Computed values

low-density non-crystalline InGaZnO4 (mass density 4.75 g/cm³), O atom (bonded to 2 Ga and 1 Zn at 1.84 to 1.95 Å), quenched structure 6, no defects | HSE06 on r²SCAN geometries (remark: such values missed their lab check; a learned potential made the glass) | C_Q (e²qQ/h) of ¹⁷O: 4.94 MHz
amorphous indium gallium zinc oxide with an atomic ratio of In:Ga:Zn = 10:1:1, O atom (bonded to 2 In and 1 Ga; 2.13 Å from the defect) at interstitial H (charge +1; as a hydroxyl; nearest metals In at 2.5 Å, In at 2.6 Å, Zn at 2.8 Å, In at 3.1 Å and Ga at 3.3 Å) | r2SCAN (remark: such values missed their lab check; a learned potential made the glass) | C_Q (e²qQ/h) of ¹⁷O: 3.28 MHz | η (EFG): 0.42
amorphous indium gallium zinc oxide with an atomic ratio of In:Ga:Zn = 3:1:2, O atom (bonded to 3 In and 1 Zn at 1.91 to 2.27 Å), quenched structure 2, no defects | LAK on r²SCAN geometries (remark: such values missed their lab check; a learned potential made the glass) | C_Q (e²qQ/h) of ¹⁷O: 2.31 MHz